1. a-HfO2 with a surface OH coverage of 6.7 per nm², reaction O-H* + HfCl4 → O-HfCl3* + HCl at a full inhibitor layer of acetylacetone (enol) (bound by Hacac + OH* → C5H7O2* + H2O; 3.3 per nm²), at a gas pressure of 10 Pa, in a 1.19 nm² simulation cell: transition-state theory on HSE06-D3(BJ)//r2SCAN+rVV10 (remark: not checked against measurements; from a constrained structure, not a true saddle; one patch of a glass that a learned potential made; the inhibitors move aside, over an unknown barrier; the top may be a constrained point on the way into the layer; with estimated vibrations) log10 of the site-normalized net reaction rate in s⁻¹ at 150 °C, with competing channels neglected 0.9, log10 of the site-normalized net reaction rate in s⁻¹ at 250 °C, with competing channels neglected 0.5, log10 of the site-normalized net reaction rate in s⁻¹ at 350 °C, with competing channels neglected 0.2
2. pristine Cu(111), reaction Mo(PhEt)2 → Mo(PhEt)* + PhEt* (Mo(PhEt)2 = bis(ethylbenzene)molybdenum), lateral cell area: 1.48 nm²: r2SCAN+rVV10 (remark: this method missed its lab check on barriers; crowded by its periodic images; the adsorbed molecule is an ion; the path was followed in a higher electronic state; the saddle covers only part of the step) activation barrier from the adsorbed state 1.44 eV
3. pristine Ru(0001), reaction HfCp(NMe2)3 → Hf(C5H5)(NMe2)2* + NMe2* (HfCp(NMe2)3 = (cyclopentadienyl)tris(dimethylamido)hafnium) at a full inhibitor layer of 1-octanethiol (bound by OctSH → C8H17S* + ½ H2; 5.7 per nm²), at a gas pressure of 10 Pa, in a 1.57 nm² simulation cell: transition-state theory on r2SCAN+rVV10 (remark: not checked against measurements; a structure isn't fully relaxed; a surface atom is drawn up, over an unknown barrier; from a constrained structure, not a true saddle; the inhibitors move aside, over an unknown barrier; with estimated vibrations) log10(A / s⁻¹) for the reaction from the adsorbed state at 250 °C 8.4, log10(k/s⁻¹) from the adsorbed state at 250 °C -71.0
4. methylated amorphous SiO2 with 2.8 Si-CH3/nm² and 1.4 OH/nm² (model of SiOCH), reaction O-H* + Mn(iPr-amd)2 → O-Mn(iPr-amd)* + HiPr-amd (Mn(iPr-amd)2 = bis(N,N'-diisopropylacetamidinato)manganese) at a full inhibitor layer of (dimethylamino)trimethylsilane (bound by SiMe3(NMe2) + H* → SiC3H9* + C2H7N; 0.7 per nm²), at a gas pressure of 10 Pa, in a 1.45 nm² simulation cell: transition-state theory on r2SCAN+rVV10 (remark: not checked against measurements; from a constrained structure, not a true saddle; one patch of a glass that a learned potential made; the slab may have a lower form; with estimated vibrations) activation energy for reaction out of the adsorbed state from the Arrhenius equation at 250 °C 0.27 eV, log10(A / s⁻¹) for the reaction from the adsorbed state at 250 °C 9.3, log10(k/s⁻¹) from the adsorbed state at 250 °C 6.7, log10(k_rev/s⁻¹) at 250 °C 3.0, log10 of the forward rate per site in s⁻¹ at 250 °C, ignoring the reverse reaction -0.9
5. clean TiN (100) facet, full inhibitor layer of iodoethane (bound by EtI → C2H5* + I*), 1.78 nm² slab cell, inhibitor loading 1.7 molecules/nm²: r2SCAN+rVV10 (remark: its electronic state is in doubt) maximum gap diameter in the layer after loss of its most weakly bound molecule 8.2 angstrom, van der Waals surface coverage 0.53, maximum pinhole diameter 5.0 angstrom, average adsorbate height above the surface (to the top atom of each molecule) 3.8 angstrom
6. pristine W(110), MoF6 adsorbed on a full inhibitor layer of butanethiol (bound by BuSH → C4H9S* + ½ H2; 6.1 per nm²), less one molecule per cell,, lateral cell area: 1.48 nm²: transition-state theory on rev-vdW-DF2//r2SCAN+rVV10 (remark: not checked against measurements; the inhibitors move aside, over an unknown barrier; the reference layer relaxed to a lower form; with estimated vibrations) Arrhenius Ea for molecular desorption at 400 °C 2.46 eV, log10[k_des,mol (s⁻¹)] at 250 °C -7.2, log10[k_des,mol (s⁻¹)] at 400 °C -1.9, log10[k_des,mol (s⁻¹)] at 550 °C 1.5